DFT-r2SCAN run on Ru3Co4Ag (space group P1) finished: calculated bandgap = 0.0 eV
r2SCAN+D3(BJ)-ATM run on La₂Pd₆Sn intermetallic (space group P-3m1), (10-11) slab, 11.6 Å thick finished: calculated bandgap = 0.0 eV